compound & case & method & remark & result \\
\hline
(100)-(2×1) Si$_{0.5}$Ge$_{0.5}$ with one F on each dimer atom & etch step F2(g) → F (on a further Ge) + F (on a further Si), with the surface's Ge-Si parted (the first reaction of F2 near the Si-Ge back bond of (*Ge)SiF3; once the site has reacted with 2 F2), near the site: one Ge atom starts bonded to Si at 2.36, Ge at 2.43, Ge at 2.44, Ge at 2.45 Å, 1.22 nm² cell & RPBE//r²SCAN+rVV10 & not checked against measurements; one random arrangement of the alloy & adsorption energy of the unreacted molecule (negative = exothermic) 0.12 eV; ΔE from the separated reactants to the product -6.37 eV \\
NH$_2$/NH-terminated β-Si$_3$N$_4$(0001) (6.0 NH$_2$/nm², 6.0 NH/nm²) & etch step (*N)SnF3 + HCl(g) → *NH + SnClF3(g) (HCl breaking the last Sn-N back bond; once the site has reacted with 2 HF; Sn in place of the reacting Si atom; the site also has a dative bond to *NH; the site also has a dative bond to *NH2), 1.50 nm² slab model & HSE06-D3(BJ)//r²SCAN+rVV10 & not checked against measurements; a proton is already shared or passed in the adsorbed state & adsorption energy of the pre-reaction complex (negative if exothermic) -1.08 eV \\
hexagonal wurtzite ZnO(0001) surface hydroxylated with 5.6 bridge-bonded OH per nm² & reaction O-InCl2* + H2O → O-InCl(OH)* + HCl (co-reactant's ligand exchange; following O-H* + InCl3 → O-InCl2* + HCl; the grafted In is bonded to one O and one OH of the surface), lateral cell area of 1.08 nm² & r²SCAN+rVV10 & not checked against measurements; the polar slab has an unscreened field & precursor-state adsorption energy before reaction (negative = bound) -1.31 eV; ΔE$_{rxn}$ from the separated reactants to the separated products 0.77 eV; overall reaction energy at the best site found, separated reactants to separated products 0.71 eV \\
otherwise H-terminated diamond (111) surface & reaction H(g) + CH3* → CH4(g) (abstraction by a radical) at a surface C atom, C-H at a neighbouring site, 0.88 nm² periodic surface cell & r²SCAN+rVV10 & not checked against measurements & precursor-state adsorption energy before reaction (negative = bound) -0.03 eV; ΔE$_{rxn}$ from the separated reactants to the separated products -1.26 eV; energy of reaction from isolated reactants to adsorbed products, before any product desorbs -1.39 eV; desorption energy of the gas-phase product 0.13 eV \\
α-cristobalite SiO2(101) with 4.9 single silanols per nm² & reaction O-SiH2(NHtBu)* + NH2 → O-SiH(NHtBu)* + NH3 (hydrogen abstraction by a radical; following O-H* + SiH2(NHtBu)2 → O-SiH2(NHtBu)* + tBuNH2; the grafted Si is bonded to one O of the surface), 1.63 nm² cell & r²SCAN+rVV10 & not checked against measurements; no other adsorption site was searched & energy of adsorption of the unreacted species (exothermic taken as negative) -0.51 eV \\
bare Pd(111) & reaction N2H4 → NHNH2* + H* (dissociative adsorption), 1.05 nm² cell & RPBE//r²SCAN+rVV10 & not checked against measurements; its electronic state is in doubt & precursor-state adsorption energy before reaction (negative = bound) -0.25 eV; ΔE$_{rxn}$ from the separated reactants to the product -0.21 eV \\
bare germanium (001) wafer surface, 2×1 reconstructed & reaction PH3(g) → PH2* + H* (dissociative adsorption; PH2 goes to the B atom and H to the Ge atom) at the two atoms of one dimer (bare Ge and bare B), lateral cell area of 2.56 nm² & rev-vdW-DF2//r²SCAN+rVV10 & not checked against measurements & precursor-state adsorption energy before reaction (negative = bound) -1.19 eV; ΔE$_{rxn}$ from the separated reactants to the product -1.29 eV; energy of reaction from isolated reactants to product, at the best site identified -1.54 eV \\
bare bixbyite In2O3(111) & etch step *InF2 + HF(g) → *InF2-F + H (on 1 O), where F is shared with In and In (HF splitting its H-F bond; once the site has reacted with 2 HF), 1.78 nm² cell & r²SCAN+rVV10 & not checked against measurements & adsorption energy of the pre-reaction complex (negative if exothermic) -1.24 eV; reaction energy ΔE$_r$ (product relative to isolated reactants) -0.27 eV \\
a-Si$_2$N$_2$O (1.7 NH$_2$ nm⁻², 3.4 OH nm⁻², 3.4 NH nm⁻²) & etch step (*NH)2(*O)Si(OH) + HCl(g) → (*NH)2(*O)SiCl + H2O(g) (HCl replacing OH), Si site with initial bond lengths Si-O 1.62, 1.66 Å and Si-N 1.70, 1.73 Å, breaking the 1.62 Å bond, 1.18 nm² cell & r²SCAN+rVV10 & not checked against measurements; a proton is already shared or passed in the adsorbed state; one patch of a glass that a learned potential made; one site of one small amorphous model; the surface is metastable, as it has a lower form & adsorption energy of the pre-reaction complex (negative if exothermic) -0.85 eV \\
bare Si(111), with adatoms and rest atoms (2×2) & etch step CF3I(g) → CF3 (on 1 Si) + I (on 1 Si) (CF3I breaking its C-I bond), 1.54 nm² cell & rev-vdW-DF2//r²SCAN+rVV10 & not checked against measurements & adsorption energy of the unreacted molecule (negative = exothermic) -0.56 eV; ΔE from the separated reactants to the product -2.90 eV \\
hydroxylated α-Al2O3(0001), with 15.3 bridging OH per nm² & reaction O-H* + Ta(NtBu)(NEt2)3 → O-Ta(NtBu)(NEt2)2* + HNEt2 (first ligand exchange), 1.37 nm² cell & r²SCAN+rVV10 & not checked against measurements & precursor-state adsorption energy before reaction (negative = bound) -1.26 eV; ΔE$_{rxn}$ from the separated reactants to the separated products -0.89 eV; overall reaction energy at the best site found, separated reactants to separated products -1.86 eV; energy of reaction from isolated reactants to adsorbed products, before any product desorbs -0.29 eV \\
slab of Ge(111) whose top-layer atoms are each capped with one H & etch step (*Ge)SiH2F + HCl(g) → *GeH + SiH2ClF(g) (HCl breaking the last Si-Ge back bond), 1.25 nm² slab model & HSE06-D3(BJ)//r²SCAN+rVV10 with a ωB97M-V cluster correction & not checked against measurements & adsorption energy of the pre-reaction complex (negative if exothermic) -0.23 eV; ΔE (separated reactants → separated products) -0.65 eV; ΔE$_{rxn}$ from isolated reactants to adsorbed products (before desorption) -0.89 eV; desorption energy E$_{des}$ of the volatile product 0.24 eV \\